Computed values

PtSrZn (P4/nmm) / r2SCAN / unscreened plasma energy of free electrons 3.34 eV / least unscreened plasma energy over polarisations 1.89 eV / lowest plasmon 6.51 eV / plasmonic quality −ε1/ε2 at 633 nm 0.18 / sunlight absorbed by an opaque piece 44 % / daylight through a 10 nm film 30 %
CuLa2Pd (P2_1/m) / r2SCAN / unscreened plasma energy of free electrons 3.88 eV / least unscreened plasma energy over polarisations 3.62 eV / lowest plasmon 10.95 eV / plasmonic quality −ε1/ε2 at 633 nm 0.37 / sunlight absorbed by an opaque piece 41 % / daylight through a 10 nm film 37 %
Ag2RuSc3 (P4/mmm) / r2SCAN / unscreened plasma energy of free electrons 4.85 eV / least unscreened plasma energy over polarisations 4.61 eV / lowest plasmon 11.59 eV / plasmonic quality −ε1/ε2 at 633 nm 0.07 / sunlight absorbed by an opaque piece 44 % / daylight through a 10 nm film 36 %
Cu5La (F-43m) / r2SCAN / unscreened plasma energy of free electrons 3.67 eV / lowest plasmon 11.04 eV / plasmonic quality −ε1/ε2 at 633 nm 0.03 / sunlight absorbed by an opaque piece 40 % / daylight through a 10 nm film 24 % / mean interband ε2 from 800 to 2500 nm 34
CuNi2Rh (I4/mmm) / r2SCAN / unscreened plasma energy of free electrons 5.36 eV / least unscreened plasma energy over polarisations 4.33 eV / plasmonic quality −ε1/ε2 at 633 nm 0.60 / sunlight absorbed by an opaque piece 29 % / daylight through a 10 nm film 17 % / width of hyperbolic range 0.00 eV
AlGa2Mg2 (P4/mbm) / r2SCAN / unscreened plasma energy of free electrons 7.47 eV / least unscreened plasma energy over polarisations 7.23 eV / lowest plasmon 13.55 eV / plasmonic quality −ε1/ε2 at 633 nm 0.33 / sunlight absorbed by an opaque piece 24 % / daylight through a 10 nm film 11 %
N2Zr3 (R-3c) / r2SCAN / unscreened plasma energy of free electrons 3.07 eV / least unscreened plasma energy over polarisations 2.69 eV / lowest plasmon 13.64 eV / sunlight absorbed by an opaque piece 49 % / daylight through a 10 nm film 38 % / width of hyperbolic range 0.00 eV
IrMgSrZn (R3m) / r2SCAN / unscreened plasma energy of free electrons 3.90 eV / least unscreened plasma energy over polarisations 2.80 eV / lowest plasmon 5.74 eV / plasmonic quality −ε1/ε2 at 633 nm 0.17 / sunlight absorbed by an opaque piece 42 % / daylight through a 10 nm film 27 %
Ni6Si4Sr (P-6m2) / r2SCAN / unscreened plasma energy of free electrons 3.37 eV / least unscreened plasma energy over polarisations 2.71 eV / lowest plasmon 16.84 eV / plasmonic quality −ε1/ε2 at 633 nm 0.02 / sunlight absorbed by an opaque piece 43 % / daylight through a 10 nm film 29 %
AlAu4CaY2 (R-3m) / r2SCAN / unscreened plasma energy of free electrons 3.68 eV / lowest plasmon 12.11 eV / plasmonic quality −ε1/ε2 at 633 nm 0.37 / sunlight absorbed by an opaque piece 36 % / daylight through a 10 nm film 27 % / width of hyperbolic range 0.00 eV
Ca4Ni (Pm-3m) / r2SCAN / unscreened plasma energy of free electrons 3.41 eV / lowest plasmon 5.16 eV / plasmonic quality −ε1/ε2 at 633 nm 0.93 / sunlight absorbed by an opaque piece 32 % / daylight through a 10 nm film 44 % / mean interband ε2 from 800 to 2500 nm 34
CuZn2SnSe4 (I-42m) / r²SCAN+rVV10 / unscreened plasma energy of free electrons 2.10 eV / least unscreened plasma energy over polarisations 1.09 eV / lowest plasmon 0.72 eV / interband onset 0.87 eV / width of clear window above plasmon 0.14 eV / sunlight absorbed by an opaque piece 73 %
AgSeSn (P2_1/c) / r²SCAN+rVV10 / unscreened plasma energy of free electrons 3.07 eV / least unscreened plasma energy over polarisations 1.39 eV / lowest plasmon 14.32 eV / sunlight absorbed by an opaque piece 56 % / daylight through a 10 nm film 30 % / width of hyperbolic range 0.61 eV
AgAuBaZn (R3m) / r2SCAN / unscreened plasma energy of free electrons 4.97 eV / least unscreened plasma energy over polarisations 3.13 eV / lowest plasmon 7.38 eV / plasmonic quality −ε1/ε2 at 633 nm 1.1 / sunlight absorbed by an opaque piece 34 % / daylight through a 10 nm film 45 %
B2CaCo2N (I4/mmm) / r2SCAN / unscreened plasma energy of free electrons 3.17 eV / least unscreened plasma energy over polarisations 1.98 eV / lowest plasmon 14.20 eV / plasmonic quality −ε1/ε2 at 633 nm 0.04 / sunlight absorbed by an opaque piece 45 % / daylight through a 10 nm film 27 %
Ge2Mn2Zr (I4/mmm) / r2SCAN / unscreened plasma energy of free electrons 4.02 eV / least unscreened plasma energy over polarisations 3.73 eV / lowest plasmon 17.68 eV / sunlight absorbed by an opaque piece 46 % / daylight through a 10 nm film 26 % / width of hyperbolic range 0.00 eV
AlSiW (P3_212) / r2SCAN / unscreened plasma energy of free electrons 3.16 eV / least unscreened plasma energy over polarisations 2.56 eV / lowest plasmon 21.51 eV / sunlight absorbed by an opaque piece 56 % / daylight through a 10 nm film 27 % / width of hyperbolic range 0.00 eV
B5Ni12Sn (Immm) / r2SCAN / unscreened plasma energy of free electrons 2.82 eV / least unscreened plasma energy over polarisations 2.58 eV / lowest plasmon 18.24 eV / plasmonic quality −ε1/ε2 at 633 nm 0.33 / sunlight absorbed by an opaque piece 37 % / daylight through a 10 nm film 25 %
Bi4La8SnTe3 (R-3m) / r²SCAN+rVV10 / unscreened plasma energy of free electrons 2.82 eV / lowest plasmon 11.19 eV / sunlight absorbed by an opaque piece 65 % / daylight through a 10 nm film 41 % / width of hyperbolic range 0.00 eV / mean interband ε2 from 800 to 2500 nm 5.5
MoNb12Sn3 (Pmmm) / r2SCAN / unscreened plasma energy of free electrons 2.69 eV / least unscreened plasma energy over polarisations 2.48 eV / lowest plasmon 19.84 eV / plasmonic quality −ε1/ε2 at 633 nm 0.22 / sunlight absorbed by an opaque piece 35 % / daylight through a 10 nm film 18 %
AgBaIn4Pd2 (R-3m) / r2SCAN / unscreened plasma energy of free electrons 5.11 eV / least unscreened plasma energy over polarisations 2.79 eV / lowest plasmon 10.33 eV / plasmonic quality −ε1/ε2 at 633 nm 0.42 / sunlight absorbed by an opaque piece 36 % / daylight through a 10 nm film 39 %
MgRh2Y2 (Immm) / r2SCAN / unscreened plasma energy of free electrons 4.08 eV / least unscreened plasma energy over polarisations 3.62 eV / lowest plasmon 9.10 eV / sunlight absorbed by an opaque piece 45 % / daylight through a 10 nm film 31 % / width of hyperbolic range 0.00 eV
HfPd2Pt (I4/mmm) / r2SCAN / unscreened plasma energy of free electrons 4.42 eV / least unscreened plasma energy over polarisations 3.96 eV / lowest plasmon 10.25 eV / sunlight absorbed by an opaque piece 50 % / daylight through a 10 nm film 22 % / width of hyperbolic range 0.00 eV
AsLa8P3Se4 (R-3m) / r²SCAN+rVV10 / unscreened plasma energy of free electrons 3.91 eV / least unscreened plasma energy over polarisations 3.69 eV / lowest plasmon 1.52 eV / width of clear window above plasmon 0.57 eV / sunlight absorbed by an opaque piece 58 % / daylight through a 10 nm film 72 %
IrMo4Ta5 (P4/mmm) / r2SCAN / unscreened plasma energy of free electrons 5.00 eV / least unscreened plasma energy over polarisations 4.14 eV / lowest plasmon 15.49 eV / plasmonic quality −ε1/ε2 at 633 nm 0.16 / sunlight absorbed by an opaque piece 35 % / daylight through a 10 nm film 20 %
As3GeS2Sc6 (C2/m) / r2SCAN / unscreened plasma energy of free electrons 3.33 eV / least unscreened plasma energy over polarisations 3.24 eV / lowest plasmon 17.94 eV / sunlight absorbed by an opaque piece 60 % / daylight through a 10 nm film 36 % / width of hyperbolic range 0.00 eV
PrSi (Pnma) / r2SCAN / unscreened plasma energy of free electrons 3.19 eV / least unscreened plasma energy over polarisations 2.47 eV / lowest plasmon 13.78 eV / sunlight absorbed by an opaque piece 53 % / daylight through a 10 nm film 27 % / width of hyperbolic range 0.00 eV
AgSc3Zn8 (R3m) / r2SCAN / unscreened plasma energy of free electrons 3.23 eV / least unscreened plasma energy over polarisations 2.76 eV / lowest plasmon 12.59 eV / plasmonic quality −ε1/ε2 at 633 nm 0.60 / sunlight absorbed by an opaque piece 36 % / daylight through a 10 nm film 29 %
ZrPdGa5 (P4/mmm) / r2SCAN / unscreened plasma energy of free electrons 5.64 eV / least unscreened plasma energy over polarisations 4.05 eV / lowest plasmon 14.71 eV / plasmonic quality −ε1/ε2 at 633 nm 0.03 / sunlight absorbed by an opaque piece 35 % / daylight through a 10 nm film 20 %
Cr3SiW2 (R-3m) / r2SCAN / unscreened plasma energy of free electrons 3.50 eV / least unscreened plasma energy over polarisations 3.11 eV / sunlight absorbed by an opaque piece 39 % / daylight through a 10 nm film 17 % / width of hyperbolic range 0.00 eV / mean interband ε2 from 800 to 2500 nm 46
AlAu2CaGa (P4/nmm) / r2SCAN / unscreened plasma energy of free electrons 5.38 eV / least unscreened plasma energy over polarisations 3.51 eV / lowest plasmon 8.29 eV / plasmonic quality −ε1/ε2 at 633 nm 0.69 / sunlight absorbed by an opaque piece 30 % / daylight through a 10 nm film 31 %
AuGa2SnSr (Imm2) / r2SCAN / unscreened plasma energy of free electrons 4.73 eV / least unscreened plasma energy over polarisations 4.11 eV / lowest plasmon 12.40 eV / plasmonic quality −ε1/ε2 at 633 nm 0.09 / sunlight absorbed by an opaque piece 38 % / daylight through a 10 nm film 24 %